Computed values

Ti_4 cluster supported on a MoTe2 monolayer, most stable cluster geometry obtained, surface reaction not included by r²SCAN+rVV10 (remark: this method missed its lab check; rests on an intact structure that is metastable against reacting with the surface) => binding energy per atom relative to isolated adatoms (positive = bound) 0.98 eV, adatom detachment energy (one atom, final state an isolated adatom) 1.45 eV, per-atom energy with the bulk metal as zero 2.08 eV, E_bind per atom, free-atom reference (positive = stable) 2.80 eV, fragmentation energy into adsorbed clusters of 2 and 2 atoms 2.36 eV
Sb_4 cluster on the clean NiAl(110) surface, most stable cluster geometry obtained, surface reaction not included by r²SCAN+rVV10 (remark: this method missed its lab check) => binding energy per atom relative to isolated adatoms (positive = bound) 0.12 eV, adatom detachment energy (one atom, final state an isolated adatom) 0.25 eV, E_bind per atom, free-atom reference (positive = stable) 3.84 eV, fragmentation energy into adsorbed clusters of 2 and 2 atoms 0.33 eV
Mg3 cluster on Ir(111), most stable cluster geometry obtained, surface reaction not included by DFT-PBEsol (remark: the same calculation in r2SCAN+rVV10 missed its lab check) => binding energy per atom relative to isolated adatoms (positive = bound) -0.10 eV, adatom detachment energy (one atom, final state an isolated adatom) -0.08 eV, per-atom energy with the bulk metal as zero -1.00 eV, E_bind per atom, free-atom reference (positive = stable) 2.72 eV
Pd_5 cluster on the clean TiC(100) surface, most stable cluster geometry obtained, surface reaction not included by DFT-PBEsol (remark: the same calculation in r2SCAN+rVV10 missed its lab check) => binding energy per atom relative to isolated adatoms (positive = bound) 0.45 eV, adatom detachment energy (one atom, final state an isolated adatom) 0.52 eV, per-atom energy with the bulk metal as zero 0.41 eV, E_bind per atom, free-atom reference (positive = stable) 4.03 eV, fragmentation energy into adsorbed clusters of 3 and 2 atoms 0.77 eV
Bi_4 cluster on the clean MgO(100) surface, most stable cluster geometry obtained, surface reaction not included by DFT-PBEsol (remark: the same calculation in r2SCAN+rVV10 missed its lab check) => binding energy per atom relative to isolated adatoms (positive = bound) 1.97 eV, adatom detachment energy (one atom, final state an isolated adatom) 3.13 eV, E_bind per atom, free-atom reference (positive = stable) 2.51 eV, fragmentation energy into adsorbed clusters of 2 and 2 atoms 2.94 eV
Ni_2 supported on CH3-passivated Si(111), every top-layer Si atom capped by a single CH3, most stable cluster geometry obtained, surface reaction not included by rev-vdW-DF2 (remark: the same calculation in r2SCAN+rVV10 missed its lab check; an atom lies within the surface; may include a change of the surface itself; the lowest form lies wholly beneath the top layer; a much lower form may have been missed; the flat form isn't level) => binding energy per atom relative to isolated adatoms (positive = bound) 0.04 eV, adatom detachment energy (one atom, final state an isolated adatom) 0.08 eV, per-atom energy with the bulk metal as zero 0.77 eV
a 6-atom Mg cluster on monolayer h-BN, lowest form found, unreacted with the surface by DFT-PBEsol (remark: the same calculation in r2SCAN+rVV10 missed its lab check; a larger cell may hold a lower, longer shape) => binding energy per atom relative to isolated adatoms (positive = bound) 0.47 eV, adatom detachment energy (one atom, final state an isolated adatom) 0.59 eV, per-atom energy with the bulk metal as zero 1.18 eV, E_bind per atom, free-atom reference (positive = stable) 0.53 eV, fragmentation energy into adsorbed clusters of 4 and 2 atoms 0.90 eV, fragmentation energy into adsorbed clusters of 3 and 3 atoms 1.41 eV
Mg_4 adsorbed on F-covered α-cristobalite SiO2(101) (4.9 F/nm²), most stable cluster geometry obtained, surface reaction not included by DFT-PBEsol (remark: the same calculation in r2SCAN+rVV10 missed its lab check) => binding energy per atom relative to isolated adatoms (positive = bound) 0.43 eV, adatom detachment energy (one atom, final state an isolated adatom) 1.07 eV, per-atom energy with the bulk metal as zero 1.24 eV, E_bind per atom, free-atom reference (positive = stable) 0.48 eV, fragmentation energy into adsorbed clusters of 2 and 2 atoms 1.40 eV
Re_3 cluster on the clean InP(110) surface, putative ground state, reactive adsorption included by DFT-PBEsol (remark: the same calculation in r2SCAN+rVV10 missed its lab check; may include a change of the surface itself; an atom lies within the surface; it reacts with the surface, and a lower structure may well be missing) => binding energy per atom relative to isolated adatoms (positive = bound) 1.40 eV, per-atom energy with the bulk metal as zero 1.76 eV, E_bind per atom, free-atom reference (positive = stable) 7.03 eV
a 4-atom Re cluster on bare β-Si3N4(0001), lowest form found, unreacted with the surface by DFT-PBEsol (remark: the same calculation in r2SCAN+rVV10 missed its lab check; the program warned about an electronic state; the surface is metastable, as it has a lower form) => binding energy per atom relative to isolated adatoms (positive = bound) 0.77 eV, adatom detachment energy (one atom, final state an isolated adatom) 0.19 eV, per-atom energy with the bulk metal as zero 1.68 eV, E_bind per atom, free-atom reference (positive = stable) 7.11 eV
a 4-atom Mo cluster on hydroxylated monoclinic HfO2(-111), with 2.3 terminal OH and 2.3 bridging OH per nm², lowest form found, unreacted with the surface by rev-vdW-DF2 (remark: the same calculation in r2SCAN+rVV10 missed its lab check; the intact adatom is only metastable; rests on an intact structure that is metastable against reacting with the surface) => binding energy per atom relative to isolated adatoms (positive = bound) 2.27 eV
a 3-atom Ir cluster on Mo(110), with half a layer of O in threefold hollows (2×1), lowest form found, including any reaction with the surface by DFT-PBEsol (remark: the same calculation in r2SCAN+rVV10 missed its lab check; may include a change of the surface itself; it reacts with the surface, and a lower structure may well be missing) => binding energy per atom relative to isolated adatoms (positive = bound) 0.62 eV
Mn_3 cluster on the clean TaC(100) surface, most stable cluster geometry obtained, surface reaction not included by r²SCAN+rVV10 (remark: this method missed its lab check; its magnetic state differs between methods) => binding energy per atom relative to isolated adatoms (positive = bound) 0.59 eV, adatom detachment energy (one atom, final state an isolated adatom) 0.88 eV, E_bind per atom, free-atom reference (positive = stable) 2.78 eV
Sn4 cluster on Pt(111), most stable cluster geometry obtained, surface reaction not included by RPBE (remark: the same calculation in r2SCAN+rVV10 missed its lab check) => binding energy per atom relative to isolated adatoms (positive = bound) -0.26 eV, adatom detachment energy (one atom, final state an isolated adatom) -0.46 eV, E_bind per atom, free-atom reference (positive = stable) 4.25 eV, fragmentation energy into adsorbed clusters of 2 and 2 atoms -0.57 eV
Pd_2 cluster on the clean GaAs(110) surface, most stable cluster geometry obtained, surface reaction not included by HSE06+D3(BJ)//r²SCAN+rVV10 (remark: the same calculation in r2SCAN+rVV10 missed its lab check; an atom lies within the surface) => binding energy per atom relative to isolated adatoms (positive = bound) -0.15 eV, adatom detachment energy (one atom, final state an isolated adatom) -0.31 eV, E_bind per atom, free-atom reference (positive = stable) 3.35 eV
Sb_n (n = 4) on bare rutile-phase TiO2(110), most stable cluster geometry obtained, surface reaction not included by DFT-PBEsol (remark: the same calculation in r2SCAN+rVV10 missed its lab check; depends on the slab's thickness) => binding energy per atom relative to isolated adatoms (positive = bound) 1.10 eV, adatom detachment energy (one atom, final state an isolated adatom) 1.35 eV, E_bind per atom, free-atom reference (positive = stable) 2.71 eV, fragmentation energy into adsorbed clusters of 2 and 2 atoms 2.23 eV